HgFe2Cl6 in P21/c / r²SCAN+U+rVV10 / magnetisation: 0.048 T
Mo2TeSe3 in P-6m2 / r²SCAN + spin-orbit coupling / valence spin splitting: 80 meV / valence spin splitting coefficient α: 0.80 eV Å / conduction spin splitting: 4 meV
Hf4MnPd in P4/mmm / r²SCAN / states at the Fermi level per eV per atom of its element (Hf 5d): 0.81 / states at the Fermi level per eV per atom of its element (Mn 3d): 0.77 / states at the Fermi level per eV per atom of its element (Pd 4d): 0.38
V6NiAu in Pm-3 / r²SCAN / plasma frequency: 2.46 eV / rms Fermi velocity: 1.77 ×10⁵ m/s / resistivity times mean free path: 16.2 ×10⁻¹⁶ Ω m²